Calculated properties

## NdAu2Ge2 (I4/mmm), 197Au Mössbauer spectrum
r²SCAN results
quadrupole splitting (Au): -0.96 mm/s
field gradient Vzz (Au): -9.03 ×10²¹ V/m²
field gradient's asymmetry (Au): 0.00

## Bi₁₄Mo₅O₃₆ (C2), point defect Nb(Mo), site 4c at 0.16 0.52 0.9, in the growth that favours it most
r2SCAN with HSE06 band edges results
remark: further charges may be stable
formation energy with Fermi level at valence band top (charge -1): 2.00 eV

## NiPt (I4₁/amd)
r2SCAN+SOC results
magnetic anisotropy constant: -6.41 MJ/m³
magnetic anisotropy energy: -1.1 meV per magnetic atom

## fergusonite lanthanum niobate (C2/c), point defect Nbᵢ
r2SCAN with HSE06 band edges results
emission width at 300 K (electron capture at charge +5): 0.60 eV

## Ni₂Zn (C2/m)
r2SCAN+SOC results
magnetic anisotropy constant: 0.37 MJ/m³
magnetic anisotropy energy: 0.051 meV per magnetic atom
magnetic anisotropy field: 4.1 T
magnetic hardness parameter: 3.05
bound on the energy product: 10 kJ/m³

## copper magnesium tin selenide (P4̄2m), hole transport
HSE06+SOC results
Seebeck coefficient at 900 K (doping 1e+18 per cm³): -113 μV/K
Seebeck coefficient at 900 K (doping 1e+19 per cm³): 202 μV/K
Seebeck coefficient at 900 K (doping 1e+20 per cm³): 308 μV/K
Seebeck coefficient at 900 K (doping 1e+21 per cm³): 153 μV/K

## CuInV₄S₈ (I4̄m2)
r2SCAN+SOC results
magnetic anisotropy constant: 0.018 MJ/m³
magnetic anisotropy energy: 0.0072 meV per magnetic atom

## perovskite calcium zirconium sulfide
HSE06+SOC results
undoped Seebeck coefficient with scattering by density of states (900 K): 427 μV/K

## PtVTe4 (C2/m)
r2SCAN+rVV10 results
field gradient Vzz (Pt): -6.59 ×10²¹ V/m²
field gradient's asymmetry (Pt): 0.56

## Na₄Ce₃TbS₈ (R3̄m)
r²SCAN results
mean Bader basin volume (Na): 9.7 Å³
mean Bader basin volume (Ce): 20.2 Å³
mean Bader basin volume (Tb): 16.4 Å³
mean Bader basin volume (S): 34.3 Å³

## K₂NiI₂Br₂ (Fmmm)
HSE results
sizes of the largest moments within atomic spheres (Ni): 1.63 μB

## Heusler Rh₂MnSn (Fm3̄m), point defect V(Sn)×, Sn-rich
r²SCAN results
remark: ends as Mn on Sn's site beside a vacancy of Mn
formation energy: 2.00 eV